Calculated properties

Task: estimate the HSE06 result for F on O's site in a stack of monoclinic HfO2(010) between TiN(001) electrodes with 3.7 more O per nm² (7.4 Å from the electrode's outer plane at interface 1, in the monoclinic HfO2, at a site bonded to 3 Hf, 9.4×10¹³ per cm²) (remark: one site in one model; includes a wider rearrangement of the stack; not checked against measurements).
Answer: E_f at the electrode's E_F (F₂ and O₂ molecule references) 0.03 eV

Task: estimate the ωB97M-V//ωB97X-D3(BJ) result for the product complex of the gas-phase ligand exchange Hf(N(CH3)2)4 + Si2H6 → HfH(N(CH3)2)3 + CH3N(CH3)SiH2SiH3 (singlet state) (remark: not checked against measurements).
Answer: H − H(separated reactants) at 298 K -3.4 kJ mol⁻¹

Q: What does HISS give for an O vacancy near the interface of amorphous Al2O3 on monolayer WSe2 (5.8 Å into the amorphous Al2O3 from interface 1, at a site bonded to 4 Al) (remark: one site in one model; shallow levels aren't counted; a lower structure may be missing)?
A: The lowest-energy charge state throughout the monolayer WSe₂ gap is 2 e.

Q: What does rev-vdW-DF2 give for the band of the bend of OH bonded to Hf and Si (one mode per cell) at the reacting site after the step O-HfCl3* + HCOOH → O-HfCl2(O2CH)* + HCl (earlier: HfCl4 binds at O-H and loses Cl as HCl) on α-cristobalite SiO₂(101) slab bearing 4.9 single silanols (≡Si-OH) per square nanometer of surface (computational cell 1.6 nm² in area) (remark: not checked against measurements; the product may have lower forms)?
A: The per-cell infrared absorption intensity for light polarized normal to the surface is 100 km/mol.

Q: What does PBEsol on r2SCAN+rVV10 geometries give for the 8-formula-unit CaTiO₃ perovskite supercell with 1 La substituted for Ca and 1 Sc for Ti (single SQS, zero stress, space group P1, pseudocubic axes with a ≤ b ≤ c) (remark: not checked against measurements)?
A: The average Born effective charge of Ti along the a axis is 6.67 e, the average Born dynamical charge of Ti along b is 6.58 e, the mean Born effective charge Z*_cc of Ti is 6.53 e, the average Born effective charge of Sc along the a axis is 4.82 e, the average Born dynamical charge of Sc along b is 4.83 e and the mean Born effective charge Z*_cc of Sc is 4.93 e.

Task: estimate the TASK result for interstitial H near the interface of orthorhombic Hf0.5Zr0.5O2(100) on amorphous Al2O3 (1.4 Å into the orthorhombic Hf0.5Zr0.5O2 from interface 1, bonded to 1 O + 1 Zr at charge +1, bonded to 2 Hf + 1 Zr at charge -2) (remark: one site in one model; the H stays a proton, with its electrons on the stack's own atoms; the same calculation in HSE06 missed its lab check).
Answer: Hubbard U of the defect level, U_eff, with q = 0 as the middle charge state -3.24 eV and Hubbard U of the defect level, U_eff, with q = -1 as the middle charge state 4.02 eV

Task: estimate the r2SCAN+rVV10 result for the etch step (*Ge)(*Si)GeCl2 + Cl(g) → (*Ge)GeCl3 + *Si• (Cl• breaking the Ge-Si back bond, from the Ge side; once the site has reacted with 1 Cl2) on Cl-terminated Si₀.₅Ge₀.₅(100)-(2×1) surface with one Cl per dimer atom (at a site where one Ge atom starts bonded to Cl at 2.18, Cl at 2.27, Si at 2.44, Ge at 2.53 Å, 1.22 nm² cell) (remark: includes the strain of a crowded layer; one random arrangement of the alloy; the saddle may be that of another motion; without the halogen atom's spin-orbit coupling).
Answer: ΔZPE‡ (separated reactants → TS) 0.01 eV

Task: estimate the LAK on r2SCAN geometries result for a Ga atom (bonded to 4 O; 3.53 Å from the defect) at an O vacancy (charge 0; the missing O was bonded to 2 In and 2 Ga; nearest metals Ga at 1.7 Å, Ga at 1.8 Å, In at 2.0 Å, In at 2.4 Å and In at 3.5 Å) in amorphous phase of In-Ga-Zn-O with 3:2:1 cation stoichiometry (remark: such values missed their lab check; a learned potential made the glass; includes a lasting rearrangement of the glass).
Answer: gallium-71 quadrupolar coupling C_Q 15.6 MHz

Task: estimate the r2SCAN on HSE06 geometries result for the vacancy–W complex (V_O–W_Hf) in baddeleyite-type HfO₂ (charge -2, spin 1, on the O site with 3 Hf at a mean 2.08 Å, about C1 symmetry, nucleus: Hf with 7 O at 2.05 to 2.26 Å, 3.73 Å from the atom with the most spin) (remark: hardly checked against measurements for such a metal; the ground state is unsure; the isotropic part lacks core polarization).
Answer: isotropic hyperfine coupling constant of ¹⁷⁷Hf 5.46 MHz and ¹⁷⁷Hf anisotropic hyperfine parameter b (A∥ = a + 2b) 0.29 MHz

Q: What does r2SCAN give for antipolar orthorhombic Pbca ZrO₂ (lattice-matched to the polar phase's (101) plane under +2% biaxial strain, in its own preferred orientation by energy) (remark: not checked against measurements)?
A: The total energy relative to the ferroelectric orthorhombic (Pca2_1) film is 0.1 meV per formula unit.

Q: What does HSE06 + transition-state theory with r2SCAN prefactors give for F interstitial in amorphous InGaZnO₄ (cooling rate 3 K/ps) (site average) (remark: a learned potential made the glass; not checked against measurements; a lower hop is often missed; one hop doesn't show how mobile it is)?
A: The lg of the lowest-barrier F migration-hop rate in s⁻¹, charge -1, at 100 °C is 0.0, the lg of the lowest-barrier F migration-hop rate in s⁻¹, charge -1, at 250 °C is 3.7 and the lg of the lowest-barrier F migration-hop rate in s⁻¹, charge -1, at 400 °C is 5.8.

Task: estimate the r2SCAN result for Au migration by the vacancy mechanism in ZrC [Fm-3m] (on C's site, paired with a vacancy of C) (remark: this method missed its lab check).
Answer: diffusion activation energy at constant vacancy concentration 3.42 eV

Q: What does HSE06 give for Hf on Al's site next to a vacancy of N in wurtzite AlN [P63mc] (net spin 0 μB at charge +2 and 1 μB at charge +1) (remark: the pair isn't bound at some charges; such values missed their lab check)?
A: The emission bandwidth at 0 K for electron capture by a center of charge +2 is 0.50 eV and the FWHM at 0 K of the luminescence from hole capture by a centre of charge +1 is 0.50 eV.

Task: estimate the PBEsol result for Mn substituting for Al at the Σ11 (113)[1-10] symmetric tilt grain boundary of L1₂ Al₃Sc (1.81 solutes per nm² of boundary).
Answer: magnetic moment of the Mn impurity 3.16 μB

Task: estimate the r2SCAN+rVV10 result for a 4-atom rhenium cluster supported on the bare (10-10) surface of wurtzite ZnO (lowest total energy among the structures sampled, no cluster-surface reaction) (remark: this method missed its lab check; rests on an intact structure that is metastable against reacting with the surface).
Answer: E_b = [n E_adatom/slab − E_cluster/slab − (n − 1) E_slab]/n 2.65 eV, detachment energy of one atom to an isolated adatom 4.26 eV, energy per atom relative to the bulk metal 3.15 eV, binding energy per atom relative to free atoms (positive = bound) 4.81 eV and energy to split into supported clusters of 2 and 2 atoms 3.58 eV

Q: What does HSE06-D3(BJ)//r2SCAN+rVV10 give for the reaction SiHCl3(g) → SiCl3* + H* (dissociative adsorption; SiCl3 goes to the Sn atom and H to the Ge atom) at the two atoms of one dimer (bare Ge and bare Sn) on 2×1-reconstructed Ge(001), otherwise H-terminated (slab model with a 2.56 nm² lateral cell) (remark: not checked against measurements)?
A: The adsorption energy of the reactant before it reacts (negative values mean binding) is -0.62 eV and the reaction energy from separated reactants to product is -1.73 eV.

Task: estimate the r2SCAN molecular dynamics result for the Te primary knock-on atom (PKA) in Sb₂Te₃ (tetradymite structure, recoil atom with 6 Sb bonds, 140-atom supercell at 0 K, r2SCAN+rVV10 equilibrium lattice, kicked along [-0.35 1 -0.65 0.03], 36° off the nearest bond, line of flight 0.9 Å from the Te atom 4.2 Å ahead).
Answer: highest kinetic energy reached by any atom except the primary knock-on atom after a recoil of 6.91 eV 1.5 eV, highest kinetic energy reached by any atom except the primary knock-on atom after a recoil of 9.95 eV 2.1 eV, highest kinetic energy reached by any atom except the primary knock-on atom after a recoil of 10.9 eV 2.3 eV and highest kinetic energy reached by any atom except the primary knock-on atom after a recoil of 11.9 eV 2.5 eV

Task: estimate the PBEsol result for randomly placed Ir atoms on Mo sites in Mo [Im-3m] (3.0 per 100 lattice sites).
Answer: electronic density of states at the Fermi energy, N(E_F) 0.69 states/(eV atom)

Task: estimate the r2SCAN result for B on Mg's site in MgO [Fm-3m] (charge +1, C3v symmetry, atom: the defect's B, with 3 O and 3 Mg as neighbours).
Answer: on-site IFC along the stiffest principal axis (rest of the lattice fixed) 40.7 eV/Å², middle eigenvalue of the on-site force-constant matrix with all other atoms held fixed 40.7 eV/Å² and on-site force constant along the softest direction (all other atoms fixed) 16.9 eV/Å²

Task: estimate the HSE06 on r2SCAN geometries result for an O atom (bonded to 3 In; to 4 In without the defect; 3.59 Å from the defect) at an O vacancy with one H 2.5 Å away (charge -1; as H on metal; the missing O was bonded to 3 In and 1 Ga; the metals nearest to the vacant site are Ga at 1.6 Å, In at 2.1 Å, In at 2.2 Å, In at 2.4 Å and In at 3.6 Å) in amorphous phase of In-Ga-Zn-O with 10:1:1 cation stoichiometry (remark: such values missed their lab check; a learned potential made the glass; the structure isn't a minimum in HSE06; metals trap two of the electrons, and in HSE06 such forms are almost never as stable as charge +1; the sign means little, as η is near 1).
Answer: ¹⁷O QCC (C_Q) -1.15 MHz

Q: What does HSE06 give for near-interface B_Si in the SiO₂/Si(001) system (7.8 Å from interface 1 on the Si side) (remark: one site in one model; shallow levels aren't counted)?
A: The charge state stable for all Fermi levels in the Si band gap is -1 e.

Q: What does ωB97M-V/SMD//B3LYP-D4 give for the aqueous cleavage of the Si-N bond of Si(NHSiH3)F2-NHSiH3 (a cluster model of silicon nitride) by HO2⁻ (keeping its O-O bond) (3 further explicit waters, etchant at 1 mol/L, associative path) (remark: this method missed its lab check)?
A: The E_el(reactant complex) − E_el(separated reactants) is -32.3 kJ mol⁻¹, the electronic energy change from the separated reactants to the first transition state (forming the Si-O bond) is -25.5 kJ mol⁻¹, the first-intermediate (adduct) electronic energy relative to the free reactants is -106.4 kJ mol⁻¹, the electronic energy of the second transition state (hydrogen transfer) with respect to the isolated reactants is -54.5 kJ mol⁻¹, the ΔE_elec of INT2 (adduct) vs. separated reactants is -62.5 kJ mol⁻¹ and the relative electronic energy of TS3 (Si-N scission, separated reactants set to zero) is -38.7 kJ mol⁻¹.

Task: estimate the r2SCAN on r2SCAN+rVV10 geometries result for the reaction Se-Se + HCl → Se-Cl + H-Se of one molecule with one Se-Se bond in amorphous-phase As₂Se₃ (at one 2.35 Å bond picked for a low transition state and for a low product, with the attacked Se bonded to 1 Se and 1 As, and the leaving Se to 1 Se and 1 As at an angle of 92° to the bond) (remark: barely checked against measurements; a learned potential made the glass; probably about 0.2 eV too low, to judge by coupled cluster on molecules; the highest of 2 saddles).
Answer: transition-state energy relative to the gas-phase molecule and pristine glass 0.97 eV and E_TS − E(lowest state of the molecule beside the bond) 0.58 eV

Task: estimate the PBEsol on HSE06 geometries result for the Y–Si complex (Y_Hf–Si_Hf) in hafnon (HfSiO₄) (charge 0, spin 1/2, about Cs symmetry, nucleus: Hf with 8 O at 2.08 to 2.29 Å, 4.13 Å from the atom with the most spin) (remark: a lower, rearranged state exists).
Answer: net unpaired spin inside the atomic Voronoi polyhedron 0.000 electrons